First-principles data

Within HSE06 on r2SCAN geometries, SiO2 (space group P41212) (α-cristobalite structure, in tension along [110], other stresses relaxed) (remark: the structure may change to another form before the highest stress; past the first instability in r2SCAN; on a coarse k-mesh that may miss the band edges) is found to have a band gap (at r2SCAN's highest stress) of 1.23 eV.